Relaxed structures from a DFT study of FeAl (Pm-3m); in tension along [110]

They can include metastable forms, forms that only their symmetry keeps from distorting, and reference structures, such as a clean host or a free molecule. Many lattices were held, and may come from another functional.

The crystal (FeAl), relaxed in r2SCAN with its tensile strain held at 1% and its other strains free:
{"group": "Cmmm", "cell": {"a": 4.018, "b": 4.056, "c": 2.825}, "sites": [["Al", "2c", 0, 0.5, 0.5], ["Fe", "2a", 0, 0, 0]]}

The crystal (FeAl), relaxed in r2SCAN with its tensile strain held at 2.5% and its other strains free:
{"group": "Cmmm", "cell": {"a": 4.02, "b": 4.117, "c": 2.806}, "sites": [["Al", "2c", 0, 0.5, 0.5], ["Fe", "2a", 0, 0, 0]]}

The crystal (FeAl), relaxed in r2SCAN with its tensile strain held at 5% and its other strains free:
{"group": "Cmmm", "cell": {"a": 4.024, "b": 4.217, "c": 2.777}, "sites": [["Al", "2c", 0, 0.5, 0.5], ["Fe", "2a", 0, 0, 0]]}

The crystal (FeAl), relaxed in r2SCAN with its tensile strain held at 7.5% and its other strains free:
{"group": "Cmmm", "cell": {"a": 4.027, "b": 4.317, "c": 2.753}, "sites": [["Al", "2c", 0, 0.5, 0.5], ["Fe", "2a", 0, 0, 0]]}

The crystal (FeAl), relaxed in r2SCAN with its tensile strain held at 10% and its other strains free:
{"group": "Cmmm", "cell": {"a": 4.026, "b": 4.418, "c": 2.736}, "sites": [["Al", "2c", 0, 0.5, 0.5], ["Fe", "2a", 0, 0, 0]]}

The crystal (FeAl), relaxed in r2SCAN with its tensile strain held at 12.5% and its other strains free:
{"group": "Cmmm", "cell": {"a": 4.022, "b": 4.518, "c": 2.724}, "sites": [["Al", "2c", 0, 0.5, 0.5], ["Fe", "2a", 0, 0, 0]]}

The crystal (FeAl), relaxed in r2SCAN with its tensile strain held at 15% and its other strains free:
{"group": "Cmmm", "cell": {"a": 4.019, "b": 4.619, "c": 2.714}, "sites": [["Al", "2c", 0, 0.5, 0.5], ["Fe", "2a", 0, 0, 0]]}

The crystal (FeAl), relaxed in r2SCAN with its tensile strain held at 17.5% and its other strains free:
{"group": "Cmmm", "cell": {"a": 4.016, "b": 4.719, "c": 2.705}, "sites": [["Al", "2c", 0, 0.5, 0.5], ["Fe", "2a", 0, 0, 0]]}

The crystal (FeAl), relaxed in r2SCAN with its tensile strain held at 20% and its other strains free:
{"group": "Cmmm", "cell": {"a": 4.014, "b": 4.819, "c": 2.697}, "sites": [["Al", "2c", 0, 0.5, 0.5], ["Fe", "2a", 0, 0, 0]]}

The crystal (FeAl), relaxed in r2SCAN with its tensile strain held at 22.5% and its other strains free:
{"group": "Cmmm", "cell": {"a": 4.012, "b": 4.92, "c": 2.689}, "sites": [["Al", "2c", 0, 0.5, 0.5], ["Fe", "2a", 0, 0, 0]]}

The crystal (FeAl), relaxed in r2SCAN with its tensile strain held at 25% and its other strains free:
{"group": "Cmmm", "cell": {"a": 4.011, "b": 5.02, "c": 2.684}, "sites": [["Al", "2c", 0, 0.5, 0.5], ["Fe", "2a", 0, 0, 0]]}

The crystal (FeAl), relaxed in r2SCAN with its tensile strain held at 30% and its other strains free:
{"group": "Cmmm", "cell": {"a": 4.009, "b": 5.221, "c": 2.672}, "sites": [["Al", "2c", 0, 0.5, 0.5], ["Fe", "2a", 0, 0, 0]]}

The crystal (FeAl), relaxed in r2SCAN with its tensile strain held at 32.5% and its other strains free:
{"group": "Cmmm", "cell": {"a": 4.008, "b": 5.322, "c": 2.662}, "sites": [["Al", "2c", 0, 0.5, 0.5], ["Fe", "2a", 0, 0, 0]]}

The crystal (FeAl), relaxed in r2SCAN with its tensile strain held at 27.5% and its other strains free:
{"group": "Cmmm", "cell": {"a": 4.009, "b": 5.121, "c": 2.677}, "sites": [["Al", "2c", 0, 0.5, 0.5], ["Fe", "2a", 0, 0, 0]]}

The crystal (FeAl), relaxed in PBEsol with its tensile strain held at 1% and its other strains free:
{"group": "Cmmm", "cell": {"a": 4.02, "b": 4.059, "c": 2.827}, "sites": [["Al", "2c", 0, 0.5, 0.5], ["Fe", "2a", 0, 0, 0]]}

The crystal (FeAl), relaxed in PBEsol with its tensile strain held at 2.5% and its other strains free:
{"group": "Cmmm", "cell": {"a": 4.023, "b": 4.119, "c": 2.807}, "sites": [["Al", "2c", 0, 0.5, 0.5], ["Fe", "2a", 0, 0, 0]]}

The crystal (FeAl), relaxed in PBEsol with its tensile strain held at 5% and its other strains free:
{"group": "Cmmm", "cell": {"a": 4.028, "b": 4.219, "c": 2.777}, "sites": [["Al", "2c", 0, 0.5, 0.5], ["Fe", "2a", 0, 0, 0]]}

The crystal (FeAl), relaxed in PBEsol with its tensile strain held at 7.5% and its other strains free:
{"group": "Cmmm", "cell": {"a": 4.033, "b": 4.32, "c": 2.751}, "sites": [["Al", "2c", 0, 0.5, 0.5], ["Fe", "2a", 0, 0, 0]]}

The crystal (FeAl), relaxed in PBEsol with its tensile strain held at 10% and its other strains free:
{"group": "Cmmm", "cell": {"a": 4.036, "b": 4.42, "c": 2.729}, "sites": [["Al", "2c", 0, 0.5, 0.5], ["Fe", "2a", 0, 0, 0]]}

The crystal (FeAl), relaxed in PBEsol with its tensile strain held at 12.5% and its other strains free:
{"group": "Cmmm", "cell": {"a": 4.038, "b": 4.521, "c": 2.711}, "sites": [["Al", "2c", 0, 0.5, 0.5], ["Fe", "2a", 0, 0, 0]]}

The crystal (FeAl), relaxed in PBEsol with its tensile strain held at 15% and its other strains free:
{"group": "Cmmm", "cell": {"a": 4.039, "b": 4.621, "c": 2.696}, "sites": [["Al", "2c", 0, 0.5, 0.5], ["Fe", "2a", 0, 0, 0]]}

The crystal (FeAl), relaxed in PBEsol with its tensile strain held at 17.5% and its other strains free:
{"group": "Cmmm", "cell": {"a": 4.038, "b": 4.722, "c": 2.684}, "sites": [["Al", "2c", 0, 0.5, 0.5], ["Fe", "2a", 0, 0, 0]]}

The crystal (FeAl), relaxed in PBEsol with its tensile strain held at 20% and its other strains free:
{"group": "Cmmm", "cell": {"a": 4.038, "b": 4.822, "c": 2.675}, "sites": [["Al", "2c", 0, 0.5, 0.5], ["Fe", "2a", 0, 0, 0]]}

The crystal (FeAl), relaxed in PBEsol with its tensile strain held at 22.5% and its other strains free:
{"group": "Cmmm", "cell": {"a": 4.039, "b": 4.923, "c": 2.666}, "sites": [["Al", "2c", 0, 0.5, 0.5], ["Fe", "2a", 0, 0, 0]]}

The crystal (FeAl), relaxed in PBEsol with its tensile strain held at 25% and its other strains free:
{"group": "Cmmm", "cell": {"a": 4.04, "b": 5.023, "c": 2.655}, "sites": [["Al", "2c", 0, 0.5, 0.5], ["Fe", "2a", 0, 0, 0]]}

The crystal (FeAl), relaxed in PBEsol with its tensile strain held at 30% and its other strains free:
{"group": "Cmmm", "cell": {"a": 4.044, "b": 5.224, "c": 2.637}, "sites": [["Al", "2c", 0, 0.5, 0.5], ["Fe", "2a", 0, 0, 0]]}

The crystal (FeAl), relaxed in PBEsol with its tensile strain held at 32.5% and its other strains free:
{"group": "Cmmm", "cell": {"a": 4.047, "b": 5.324, "c": 2.632}, "sites": [["Al", "2c", 0, 0.5, 0.5], ["Fe", "2a", 0, 0, 0]]}

The crystal (FeAl), relaxed in PBEsol with its tensile strain held at 35% and its other strains free:
{"group": "Cmmm", "cell": {"a": 4.049, "b": 5.425, "c": 2.619}, "sites": [["Al", "2c", 0, 0.5, 0.5], ["Fe", "2a", 0, 0, 0]]}

The crystal (FeAl), relaxed in PBEsol with its tensile strain held at 27.5% and its other strains free:
{"group": "Cmmm", "cell": {"a": 4.041, "b": 5.124, "c": 2.647}, "sites": [["Al", "2c", 0, 0.5, 0.5], ["Fe", "2a", 0, 0, 0]]}

The crystal (FeAl), relaxed in RPBE with its tensile strain held at 1% and its other strains free:
{"group": "Cmmm", "cell": {"a": 4.089, "b": 4.128, "c": 2.875}, "sites": [["Al", "2c", 0, 0.5, 0.5], ["Fe", "2a", 0, 0, 0]]}

The crystal (FeAl), relaxed in RPBE with its tensile strain held at 2.5% and its other strains free:
{"group": "Cmmm", "cell": {"a": 4.093, "b": 4.189, "c": 2.854}, "sites": [["Al", "2c", 0, 0.5, 0.5], ["Fe", "2a", 0, 0, 0]]}

The crystal (FeAl), relaxed in RPBE with its tensile strain held at 5% and its other strains free:
{"group": "Cmmm", "cell": {"a": 4.098, "b": 4.292, "c": 2.824}, "sites": [["Al", "2c", 0, 0.5, 0.5], ["Fe", "2a", 0, 0, 0]]}

The crystal (FeAl), relaxed in RPBE with its tensile strain held at 7.5% and its other strains free:
{"group": "Cmmm", "cell": {"a": 4.103, "b": 4.394, "c": 2.798}, "sites": [["Al", "2c", 0, 0.5, 0.5], ["Fe", "2a", 0, 0, 0]]}

The crystal (FeAl), relaxed in RPBE with its tensile strain held at 10% and its other strains free:
{"group": "Cmmm", "cell": {"a": 4.106, "b": 4.496, "c": 2.776}, "sites": [["Al", "2c", 0, 0.5, 0.5], ["Fe", "2a", 0, 0, 0]]}

The crystal (FeAl), relaxed in RPBE with its tensile strain held at 12.5% and its other strains free:
{"group": "Cmmm", "cell": {"a": 4.107, "b": 4.598, "c": 2.758}, "sites": [["Al", "2c", 0, 0.5, 0.5], ["Fe", "2a", 0, 0, 0]]}

The crystal (FeAl), relaxed in RPBE with its tensile strain held at 15% and its other strains free:
{"group": "Cmmm", "cell": {"a": 4.109, "b": 4.7, "c": 2.744}, "sites": [["Al", "2c", 0, 0.5, 0.5], ["Fe", "2a", 0, 0, 0]]}

The crystal (FeAl), relaxed in RPBE with its tensile strain held at 17.5% and its other strains free:
{"group": "Cmmm", "cell": {"a": 4.108, "b": 4.802, "c": 2.732}, "sites": [["Al", "2c", 0, 0.5, 0.5], ["Fe", "2a", 0, 0, 0]]}

The crystal (FeAl), relaxed in RPBE with its tensile strain held at 20% and its other strains free:
{"group": "Cmmm", "cell": {"a": 4.107, "b": 4.905, "c": 2.723}, "sites": [["Al", "2c", 0, 0.5, 0.5], ["Fe", "2a", 0, 0, 0]]}

The crystal (FeAl), relaxed in RPBE with its tensile strain held at 22.5% and its other strains free:
{"group": "Cmmm", "cell": {"a": 4.108, "b": 5.007, "c": 2.713}, "sites": [["Al", "2c", 0, 0.5, 0.5], ["Fe", "2a", 0, 0, 0]]}

The crystal (FeAl), relaxed in RPBE with its tensile strain held at 25% and its other strains free:
{"group": "Cmmm", "cell": {"a": 4.109, "b": 5.109, "c": 2.704}, "sites": [["Al", "2c", 0, 0.5, 0.5], ["Fe", "2a", 0, 0, 0]]}

The crystal (FeAl), relaxed in RPBE with its tensile strain held at 30% and its other strains free:
{"group": "Cmmm", "cell": {"a": 4.112, "b": 5.313, "c": 2.687}, "sites": [["Al", "2c", 0, 0.5, 0.5], ["Fe", "2a", 0, 0, 0]]}

The crystal (FeAl), relaxed in RPBE with its tensile strain held at 32.5% and its other strains free:
{"group": "Cmmm", "cell": {"a": 4.115, "b": 5.416, "c": 2.678}, "sites": [["Al", "2c", 0, 0.5, 0.5], ["Fe", "2a", 0, 0, 0]]}

The crystal (FeAl), relaxed in RPBE with its tensile strain held at 27.5% and its other strains free:
{"group": "Cmmm", "cell": {"a": 4.11, "b": 5.211, "c": 2.695}, "sites": [["Al", "2c", 0, 0.5, 0.5], ["Fe", "2a", 0, 0, 0]]}
